hcp Ag (space group P63/mmc)
functional: WC
density of states within about 0.2 eV of the Fermi level: 0.284 states/eV per atom
mean Fermi velocity: 13.39 10⁵ m/s

tetragonal Pd<sub>2</sub>CoCuAs<sub>2</sub> (space group P-4m2, No. 115)
functional: DFT-PBEsol
density of states within about 0.2 eV of the Fermi level: 0.766 states/eV per atom
spin polarisation near the Fermi level: 7.49 %
largest spin moment on one atom: 0.250 μB

BaCu2As2 (space group P4/nmm), on the lattice of BaCu2Sb2
functional: DFT (r2SCAN)
density of states within about 0.2 eV of the Fermi level: 0.415 states/eV per atom

tetragonal RhNbTa<sub>2</sub> (space group P4/mmm, No. 123)
functional: vdW-DF-cx
density of states within about 0.2 eV of the Fermi level: 0.751 states/eV per atom
mean Fermi velocity: 4.048 10⁵ m/s